Calculations on a Ta atom (in F4Ta; bonded to 4 F, and to 2 Si of the surface) of reacted TaF5 (split into F4Ta (on Si and Ti) and F (on Ti)) on bare C54-phase TiSi2(001) (adsorption density 0.64 nm⁻²) with r2SCAN+rVV10 (remark: the thin slab distorts; the surface is metastable, as it has a lower form; other products may be lower) yield a min. Ta-F bond distance of 1.88 Å, a largest bonded Ta–F distance of 2.06 Å, a distance from Ta to the nearest surface Si atom of 2.56 Å, a d_max(Ta–Si_surf) of 2.57 Å and a vertical offset Δz from the highest non-H atom of the pre-adsorption surface of 2.0 Å.